Computed values

r²SCAN+D4 run on CdI2-type germanium ditelluride finished: volume = 28.6 Å³/atom
r²SCAN+rVV10 run on Cu2Zn2Ge3I12 (space group P-1) finished: volume = 33.9 Å³/atom
r²SCAN run on W2NiPt3 (space group Pmma), neutral Ni vacancy finished: change of the net moment by a vacancy = 0.00 μB
HSE06 run on InAs2O6 (space group P6_3) finished: computed least direct gap = 4.10 eV, computed band gap with spin-orbit coupling = 4.03 eV, density = 4.50 g/cm³, energy above competing phases = -20 meV/atom